Simulation summary

Within HISS, a neutral Au vacancy in Sr2CaAu2 (space group P4/mbm) (40-atom cell) is found to have a density of states N(E) averaged over approximately EF ± 0.4 eV of 0.500 states/eV per atom.